Computed values

transition-state theory on optB88-vdW//r2SCAN+rVV10 run on W(110) (clean surface), HfCl4 adsorbed on a full inhibitor layer of imidazole (bound by imidazole → C3H3N2* + ½ H2; 6.1 per nm²), 1.48 nm² cell (remark: not checked against measurements; with estimated vibrations) finished: molecular desorption activation energy from the local Arrhenius slope at 250 °C = 1.06 eV, log10 of the rate coefficient for molecular desorption in s⁻¹ at 150 °C = 5.6, log10 of the rate coefficient for molecular desorption in s⁻¹ at 250 °C = 8.1, log10 of the rate coefficient for molecular desorption in s⁻¹ at 350 °C = 9.7
transition-state theory on optB88-vdW//r2SCAN+rVV10 run on TiN(100) (clean surface), RuO4 adsorbed on a full inhibitor layer of butanoic acid (bound by nPrCOOH → C4H7O2* + ½ H2; 5.6 per nm²), less one molecule per cell,, 1.78 nm² cell (remark: not checked against measurements; with estimated vibrations) finished: molecular desorption activation energy from the local Arrhenius slope at 250 °C = 4.57 eV, log10 of the rate coefficient for molecular desorption in s⁻¹ at 150 °C = -36.6, log10 of the rate coefficient for molecular desorption in s⁻¹ at 250 °C = -26.2, log10 of the rate coefficient for molecular desorption in s⁻¹ at 350 °C = -19.1
transition-state theory on rev-vdW-DF2//r2SCAN+rVV10 run on bare Ru(0001), tricarbonyl(trimethylenemethane)ruthenium adsorbed on a full inhibitor layer of imidazole (bound by imidazole → C3H3N2* + ½ H2; 4.4 per nm²), less one molecule per cell,, 1.57 nm² cell (remark: not checked against measurements; with estimated vibrations) finished: molecular desorption activation energy from the local Arrhenius slope at 250 °C = 0.53 eV, log10 of the rate coefficient for molecular desorption in s⁻¹ at 150 °C = 11.2, log10 of the rate coefficient for molecular desorption in s⁻¹ at 250 °C = 12.4
transition-state theory on rev-vdW-DF2//r2SCAN+rVV10 run on native cobalt oxide, modelled as wurtzite CoO(0001) with 5.7 bridging OH/nm², HfCl4 adsorbed on a full inhibitor layer of (dimethylamino)trimethylsilane (bound by SiMe3(NMe2) + H* → SiC3H9* + C2H7N; 2.8 per nm²), less one molecule per cell,, 1.40 nm² cell (remark: not checked against measurements; this method nearly closes the oxide's gap; with estimated vibrations) finished: molecular desorption activation energy from the local Arrhenius slope at 250 °C = 2.92 eV, log10 of the rate coefficient for molecular desorption in s⁻¹ at 150 °C = -16.9, log10 of the rate coefficient for molecular desorption in s⁻¹ at 250 °C = -10.2, log10 of the rate coefficient for molecular desorption in s⁻¹ at 350 °C = -5.7